## C10H12N6O [#15]
r²SCAN+rVV10 results
volume: 10 Å3/atom

## BaCoBr4 [I41/amd]
r²SCAN+U+rVV10 results
volume: 37 Å3/atom

## Cu2SBr2 [#12]
r²SCAN results
volume: 24 Å3/atom

## Zr2TiNi3PdAs4 [Pm]
r²SCAN results
volume: 16 Å3/atom

## SrNi2Ge [#194]
r²SCAN results
volume: 19 Å3/atom

## Sr2MgPt3Si4 [#115]
r²SCAN results
volume: 19 Å3/atom

## NiRh2Cu [#99]
r²SCAN results
volume: 12 Å3/atom

## ZrV2Mo [#71]
r²SCAN results
volume: 17 Å3/atom